We ran DFT (r2SCAN) on interstitial He in rutile NbO$_2$ and found that its binding energy of a single interstitial He atom is -1.27 eV, its volume occupied by a single inserted He atom is 0.9 Å^3 and its change in total magnetization of the cell upon insertion of one He atom is 0.00 μ_B.
When a (0001)-oriented surface of cesium neodymium telluride (CsNdTe$_2$) in P6$_3$/mmc, No. 194 is calculated with band alignment in G0W0 (on r2SCAN's bands) (remark: about 2.9 eV more on a face of like energy; 4f levels left out), the G0W0 ionization potential is 2.48 eV and the G0W0 electron affinity of the most stable surface is -0.15 eV.
We ran DFT (r2SCAN) on Y$_2$CF$_2$ in P$\bar{3}$m1, No. 164 and found that its net spin moment is 0.00 μB per atom.
When a (210)-oriented surface of zinc gallium tin nitride (ZnGa$_2$SnN$_4$) in Pmn2$_1$, No. 31 is calculated with r2SCAN+rVV10, the surface energy γ is 1.90 J/m2.
When LiAlSnSiN$_4$ in I$\bar{4}$, No. 82 is calculated with DFT (r2SCAN), the bulk modulus B is 166 GPa.
When BeHgSi$_2$As$_4$ in I$\bar{4}$, No. 82 is calculated with hybrid DFT (HSE06), the ΔE$_f$ is -0.14 eV per atom.
We ran DFT (r2SCAN) on the Y-Ni-Sn compound Y$_3$NiSn$_3$ in C2/m, No. 12 and found that its volume per atom is 24.5 Å^3/atom.
We ran HSE06+D3 on Mg2Be2As2Te in R-3m and found that its volume per atom is 17.6 Å^3/atom.